Compound  Case  Method  Remark  Lattice constant along the metal-oxygen chain axis [Å]  Lattice constant along the halogen-bridged axis [Å]  Vertical distance between the topmost and bottommost atoms [Å]  Metal dimerization (long minus short metal-metal distance across the halogen bridges) [Å]  in-plane 2D polarization [pC/m]  Cation effective charge over the full polar displacement [e]
single layer of NbOI2-type NbOBr2  at +4% strain along the metal-oxygen chain axis with the other axis held, relaxed from a polar start  r²SCAN  not checked against measurements  4.041  7.033  4.18  1.001  232  8.3